Crystal & Space group & Case & Functional & Remark & Result \\
\hline
AlN & P63mc & I2 stacking fault on (0001), with 10×10²⁰ free electrons per cm³ & PBEsol on r²SCAN geometries & not checked against measurements & planar fault energy -44.3 mJ/m² \\
the reaction Mo((CH3)3CN)2(N(CH3)2)2* → Mo(CH3C(CH2)(CH3)N)((CH3)3CN)(N(CH3)2)2* + H* on Mo(110) precovered with 9.1 NH per nm² & - & 1.75 nm² cell & rev-vdW-DF2 & this method missed its lab check on clean surfaces' barriers; the layer rearranges into a higher form than its reference, and a lower one may exist; getting through the layer probably has a higher barrier & E$_{TS}$ relative to the gas-phase reactant -0.58 eV \\